{"compound": "gaseous BiF5 in the saturated vapor over solid BiF5", "system": "chain structure, space group I4/m, 1 formula unit per primitive cell", "method": "PBE0-D4//rev-vdW-DF2", "remark": "the same calculation in rev-vdW-DF2 missed its lab check on differences between like compounds; melting and decomposition are ignored; the crystal's bond lengths may be wrong, to judge by measurements", "mole fraction (at the temperature where the vapor pressure is 1 Torr)": 0.42}
{"compound": "gaseous Hf2(acac)2(OiPr)6 in the saturated vapor over solid Hf2(acac)2(OiPr)6", "system": "molecular crystal (hypothetical), prototype: Zr analogue, space group: P-1, f.u. per primitive cell: 1", "method": "r2SCAN+rVV10//rev-vdW-DF2", "remark": "the same calculation in rev-vdW-DF2 missed its lab check on differences between like compounds; melting and decomposition are ignored", "mole fraction (at the temperature where the vapor pressure is 1 Torr)": 1}
{"compound": "gaseous MgC11H21NO3 in the saturated vapor over solid Mg2(dmamp)2(acac)2", "system": "molecular crystal, space group P-1, Z = 1 in the primitive cell", "method": "r2SCAN-D4//rev-vdW-DF2", "remark": "the same calculation in rev-vdW-DF2 missed its lab check on differences between like compounds; melting and decomposition are ignored; this method overstates metal-organics' vapor pressures, on average over tenfold", "mole fraction (at the temperature where the vapor pressure is 1 Torr)": 7.9e-10}
{"compound": "gaseous InC6H13O3 in the saturated vapor over solid In2(C4H7O3)2(Me)4 (C4H7O3 has SMILES COC(=O)C(C)[O-])", "system": "molecular crystal, space group P1, 1 formula unit per primitive cell", "method": "r2SCAN+rVV10//rev-vdW-DF2", "remark": "the same calculation in rev-vdW-DF2 missed its lab check on differences between like compounds; melting and decomposition are ignored; a very soft mode may overstate the entropy and pressure", "mole fraction (at the temperature where the vapor pressure is 1 Torr)": 1e-05}
{"compound": "gaseous Al2(C4H11OSi)2(CH2SiMe3)4 in the saturated vapor over solid Al2(C4H11OSi)2(CH2SiMe3)4 (C4H11OSi has SMILES C[Si](C)(C)C[O-], CH2SiMe3 has SMILES C[Si](C)(C)[CH2-])", "system": "molecular solid in P-1, primitive cell of 2 formula units, assumed to pack like the corresponding gallium compound", "method": "rev-vdW-DF2", "remark": "this method missed its lab check on differences between like compounds; melting and decomposition are ignored; this method overstates metal-organics' vapor pressures, on average over tenfold; this functional's sublimation energies depend on the pseudopotentials", "mole fraction (at the temperature where the vapor pressure is 1 Torr)": 1}
{"compound": "gaseous InC8H18NO in the saturated vapor over solid In2(C6H12NO)2(Me)4 (C6H12NO has SMILES CC([O-])=NC(C)(C)C)", "system": "molecular crystal, space group P-1, hypothetical packing copied from the Al analogue", "method": "r2SCAN+rVV10//rev-vdW-DF2", "remark": "the same calculation in rev-vdW-DF2 missed its lab check on differences between like compounds; melting and decomposition are ignored", "mole fraction (at the temperature where the vapor pressure is 1 Torr)": 0.59}
{"compound": "gaseous CuC10H19N2 in the saturated vapor over solid Cu2(C10H19N2)2 (C10H19N2 has SMILES CC(C)(C)N=C1CCC(C)(C)[N-]1)", "system": "molecular crystal, space group P21/c, 2 formula units per primitive cell", "method": "r2SCAN+rVV10//rev-vdW-DF2", "remark": "the same calculation in rev-vdW-DF2 missed its lab check on differences between like compounds; melting and decomposition are ignored", "mole fraction (at the temperature where the vapor pressure is 1 Torr)": 4.6e-17}
{"compound": "gaseous Sn3(Me)6S3 in the saturated vapor over solid Sn3(Me)6S3", "system": "molecular crystal, P43212, Z = 4 (primitive cell)", "method": "r2SCAN-D4//rev-vdW-DF2", "remark": "the same calculation in rev-vdW-DF2 missed its lab check on differences between like compounds; melting and decomposition are ignored; this method overstates metal-organics' vapor pressures, on average over tenfold", "mole fraction (at the temperature where the vapor pressure is 1 Torr)": 1}
{"compound": "gaseous YbC10H12N in the saturated vapor over solid Yb2(C5H5)4(NH2)2", "system": "molecular crystal, space group I222", "method": "rev-vdW-DF2", "remark": "this method missed its lab check on differences between like compounds; melting and decomposition are ignored; this method overstates metal-organics' vapor pressures, on average over tenfold; this functional's sublimation energies depend on the pseudopotentials", "mole fraction (at the temperature where the vapor pressure is 1 Torr)": 8.2e-06}